Simulation summary

| Formula | Space group | Case | Functional | Calculated largest eigenvalue gap in the neighborhood of the Fermi level [eV] | Calculated energy of the lowest unoccupied state relative to the highest occupied state [eV] | experiment |
|---|---|---|---|---|---|---|
| ZnWO4 | P2/c | Sc substituting for Zn, 1 in 4 | N12 | 3.145 | 0.000 | - |
| zinc oxide | - | - | HSE06 | 2.511 | 2.511 | band gap = 3.37 eV (300 K) |
| MoSeTe | P63mc | - | GW (G₀W₀@r2SCAN) | 0.982 | 0.982 | - |
| Ga2InPAs2 | Cm | Te_As defect (next to 3 Ga and 1 In), 1 in 12 | HSE06 | 1.034 | 0.000 | - |